Calculations on monoclinic ordered Ba$_{0.2}$Ca$_{0.8}$Te (space group C2/m, No. 12) (biaxially strained by -1.5% in the (001) plane) with DFT (PBEsol) yield a lowest ω$_{opt}$(Γ) (< 0 if imaginary) of 54.76 cm^-1, a mean electronic dielectric constant ε$_∞$ of 6.920 and a mean long-wavelength refractive index of 2.631.

With DFT (PBEsol), we obtain for alpha-PbO2-type SiO$_2$ a lowest ω$_{opt}$(Γ) (< 0 if imaginary) of 342.7 cm^-1, a mean electronic dielectric constant ε$_∞$ of 3.553 and a mean long-wavelength refractive index of 1.885. As measured, SiO2 (amorphous) has an electronic permittivity of 2.25. As measured, SiO2 (quartz) has a refractive index of 1.544 (white light).

With r2SCAN meta-GGA, we obtain for tetragonal Sr$_2$PtH$_4$ (space group I4/mmm, No. 139) (biaxially strained by +1% in the (001) plane) a lowest ω$_{opt}$(Γ) (< 0 if imaginary) of 80.95 cm^-1.

With r²SCAN+D3(BJ), we obtain for tetragonal FrRbK$_2$OI$_2$ (space group I4mm, No. 107) a lowest ω$_{opt}$(Γ) (< 0 if imaginary) of 30.60 cm^-1, a mean electronic dielectric constant ε$_∞$ of 2.942 and a mean long-wavelength refractive index of 1.715.

With MACE-MPA-0 (machine-learned potential), we obtain for trigonal Rh$_2$Al$_3$ (space group P-3m1, No. 164) (same cell size and shape as Pt$_2$Al$_3$) a lowest ω$_{opt}$(Γ) (< 0 if imaginary) of 153.9 cm^-1.

Calculations on L12 CrPt3 (space group Pm-3m) with MACE-MPA-0 (machine-learned potential) yield a lowest ω$_{opt}$(Γ) (< 0 if imaginary) of 115.0 cm^-1.

With GFN1-xTB (tight binding), we obtain for tetragonal Al$_3$PAs$_2$ (space group I-4m2, No. 119) a lowest ω$_{opt}$(Γ) (< 0 if imaginary) of 62.21 cm^-1.

Calculations on TiSnS2Se2 (space group Pm) (at 6 GPa) with r²SCAN+D3(BJ) yield a lowest ω$_{opt}$(Γ) (< 0 if imaginary) of 55.16 cm^-1.

Calculations on trigonal W$_2$MoGeC$_4$ (space group P3m1, No. 156) (biaxially strained by -1% in the (11-20) plane) with DFT (PBEsol) yield a lowest ω$_{opt}$(Γ) (< 0 if imaginary) of 44.05 cm^-1.

With SevenNet-l3i5 (machine-learned potential), we obtain for monoclinic V$_3$GaO$_8$ (space group Cm, No. 8) (uniaxial strain ∥ [010]: -3.6%) a lowest ω$_{opt}$(Γ) (< 0 if imaginary) of 100.5 cm^-1.

Calculations on tetragonal AgNi$_2$AlO$_4$ (space group I-42m, No. 121) (biaxially strained by +2.4% in the (110) plane, cell otherwise fixed) with DFT (PBEsol) yield a lowest ω$_{opt}$(Γ) (< 0 if imaginary) of 61.04 cm^-1.

With DFT (PBEsol), we obtain for rhombohedral Tl$_2$Ga$_2$AlAs$_5$ (space group R3m, No. 160) a lowest ω$_{opt}$(Γ) (< 0 if imaginary) of 24.50 cm^-1.